First-principles data

crystal, case, functional, remark, ΔE_ZPE for forming the product from the separated reactants [eV]
chlorine-passivated Si0.5Ge0.5(100)-2×1 surface with a single Cl bonded to every dimer atom, "etch step (*Ge)2(*GeCl)SiCl + Cl2(g) → (*Ge)(*GeCl)SiCl2 + *GeCl (Cl2 breaking the Si-Ge back bond), at the Si that starts bonded to Cl at 2.04, Ge at 2.38, Ge at 2.39 and Ge at 2.46 Å, whose 2.39 Å bond breaks, 1.22 nm² cell", r²SCAN+rVV10, one random arrangement of the alloy, 0.04